DFT results

| compound | space group | system | theory | remark | net spin moment [Bohr magnetons per atom] |
|---|---|---|---|---|---|
| orthorhombic ordered VTa0.5Nb0.5O4 | No. 35 | spins ferromagnetic | LDA | - | 0.3 |
| trigonal Co2ScO6 | No. 162 | - | LDA | - | 0.3 |
| orthorhombic Fe5Sn2Si | No. 65 | +1.5% uniaxial strain along [010] | r2SCAN | not the ground state; doubtful: it relaxed to a cell whose proportions differ from the given one's by over 8% | 1.2 |
| cubic perovskite potassium manganese chloride | - | -2% biaxial strain in the (111) plane | HISS | - | 0.0 |
| tetragonal Nb5CoZn4 | No. 123 | - | r2SCAN+rVV10 | doubtful | 0.2 |
| orthorhombic Co5CuAg6 | No. 65 | - | HISS | - | 0.8 |
| 1T-vanadium ditelluride | No. 164 | +3% biaxial strain in the (0001) plane, other dimensions held | r2SCAN+rVV10 | - | 0.4 |
| orthorhombic MgMnO3 | No. 63 | - | PBEsol | not the ground state | 0.6 |
| orthorhombic MnGa2BiO8 | No. 65 | - | PBEsol | - | 0.2 |
| hexagonal VWSe2Te2 | No. 187 | - | LDA | - | 0.1 |
| MnCo2Ga3 | P4/mmm | on the lattice of MnCo2Al3 | AM05 | - | 0.3 |
| monoclinic Cr3WTi2C6 | No. 12 | -1.5% uniaxial strain along [010] | BEEF-vdW | - | 0.4 |